According to LAK, NiPtCo2Fe4 in No. 38 (uniaxial [100] strain of -3.6%) has a calculated band gap of 0.00 eV. According to PBE+D3(BJ), Ti2N2ClBr in Pmm2 (-0.75% biaxial strain in the (001) plane) has a calculated band gap of 0.62 eV. According to DFT-PBE, SnSi2Ge3 in No. 119 (shear strain of +1.2% between the [100] and [001] directions) (remark: doubtful: the gap is so narrow that the bands may be crossed or inverted) has a calculated band gap of 0.13 eV. According to DFT-PBEsol, In3Au3N2Sb2 in No. 99 has a calculated band gap of 0.00 eV. At the HSE06@PBE level, SnMgO2 in No. 6 shows a calculated band gap of 1.98 eV. At the SCAN level, orthorhombic tridymite (SiO2) in C2221 (+2% biaxial strain in the (001) plane) shows a calculated band gap of 5.95 eV. Experimentally, unstrained SiO2 (phase not stated) has a band gap of 8.8 eV. According to DFT-PBEsol, Ga6N5P in Cm has a calculated band gap of 0.00 eV. At the HSE06@PBE level, Cd4SSeTe2 in No. 6 shows a calculated band gap of 0.77 eV.